Ti-site-substituted SrTiO₃ in the perovskite structure (1 Hf per 4 f.u.) ((001) film at -1% biaxial strain, space group P1, pseudocubic axes a ≤ b, single domain at 0 K and fixed strain) was studied in LDA (remark: the same calculation in r2SCAN+rVV10 missed its lab check; functionals give different space groups; for one orientation of the dopants; the cell is polar, so this may be a frozen ferroelectric's response; omits the quantum motion that keeps real SrTiO3 non-polar), where its lowest principal static permittivity equals 48.1, its middle principal static permittivity equals 191 and its highest principal static permittivity equals 203.

a (101) superlattice of rutile TiO2 and SnO2 (2 and 1 cation planes in turn, stress-free, space group P21/c, the ideal rutile cell's axes, single domain at 0 K and fixed strain) was studied in PBEsol (remark: the same calculation in r2SCAN+rVV10 missed its lab check; the rutile cell can't hold a distortion that may lower it; undoped rutile TiO2 comes out much too soft), where its lowest principal static permittivity equals 31.2, its middle principal static permittivity equals 33.6 and its highest principal static permittivity equals 47.2.